formula, symmetry, system, functional, remark, result
NbMo, -, "slab model of the (100) surface, roughly 8 Å in thickness, outermost Mo sites occupied by Ta", RPBE, -, electron work function 3.64 eV
In3P2As(11-20) surface, No. 156, 8.4 Å thick, DFT-PBEsol, -, average nearest-neighbor distance 2.540 angstrom; geometric slab thickness excluding atomic radii 7.079 angstrom; minimum distance between any two atoms 2.514 angstrom
ScSbSeTe2, R3m, "neutral Se vacancy, 35-atom cell, from the pure elements", PET-OMat-S+D3(BJ) (machine-learned potential), -, formation energy 3.43 eV
6H-SiC, No. 186, "neutral Si interstitial, C-rich limit, 48-atom supercell", revPBE+D3(BJ), doubtful: it includes the strain energy of another functional's geometry, formation energy 9.19 eV
YNi5, No. 191, "Hf substituting for Y, substitution level 1/6", DFT (LDA), -, density of states within about 0.4 eV of the Fermi energy 1.217 states/eV per atom; spin polarisation of the electronic states near the Fermi level -7.84 %; largest on-site spin moment 0.113 μ_B
WC-type NbN, -, at a (0001) biaxial strain of -0.5%, DFT-r2SCAN, -, density of states within about 0.4 eV of the Fermi energy 0.096 states/eV per atom
Mg16In2Al3Sn3, No. 1, intermediate pair, DFT-PBE, "doubtful: the cells may differ in a second way, such as a distortion that only some of them made, so their differences needn't come from the stated change", pair interaction energy (negative = attractive) -0.065 eV
Ti2N2O(010) surface, No. 36, 9.0 Å thick, DFT (LDA), -, ionization energy 4.93 eV